Calculated properties

zinc-blende aluminum arsenide (F-43m), biaxially strained by -0.8% in the (110) plane / RPBE (remark: doubtful: the result may have an error that comes from the set-up or the analysis) / mean electron effective mass 0.35 electron masses [experiment: unstrained AlAs (F-43m): electron mass 0.35 m_e (density-of-states, approximate)]
Ge2SSe (P21/m), [100] axis strained uniaxially by -2.4% / PW91 / mean electron effective mass 0.24 electron masses
CaSnO2 (Pmma) / SCAN / mean electron effective mass 0.27 electron masses
tungsten disulphide (P63/mmc), biaxially strained by +1.2% in the (0001) plane / PBE / mean electron effective mass 0.55 electron masses
FeZrO3 (R3c) / PBE (remark: doubtful: the gap is so narrow that the bands may be inverted) / mean electron effective mass 6.36 electron masses
K3SbTe4 (R3c), [11-20] axis strained uniaxially by -0.8% / PBE / mean electron effective mass 0.46 electron masses
CsI (Fm-3m), +3% biaxial strain in the (001) plane / PBE+D3(BJ) / mean electron effective mass 0.36 electron masses [experiment: unstrained CsI (CsCl type, Pm-3m): electron mass 0.96 m_e (polaron mass)]
ScAlN2 (P-4m2) / PW91 / mean electron effective mass 0.64 electron masses
MgPb2S2Se (Immm) / PBE / mean electron effective mass 0.23 electron masses
Y2ScInN4 (R3m), biaxially strained by -0.5% in the (11-20) plane / PBE (remark: doubtful) / mean electron effective mass 0.38 electron masses
KCuO (P4/mmm) / LDA / mean electron effective mass 0.54 electron masses
W2S3Te (P3m1), [1-100] axis strained uniaxially by -1.2% / PBE+D3(BJ) (remark: doubtful) / mean electron effective mass 0.51 electron masses
CdHfSi2O7 (C2) / PBE / mean electron effective mass 0.49 electron masses
K2TaVO6 (Fm-3m) / PBE (remark: doubtful) / mean electron effective mass 0.43 electron masses
MnZnO3 (R32), biaxially strained by +3% in the (0001) plane / LDA (remark: doubtful) / mean electron effective mass 3.15 electron masses
theta-Al2O3 (C2/m), +4.5% biaxial strain in the (001) plane / PBE / mean electron effective mass 0.34 electron masses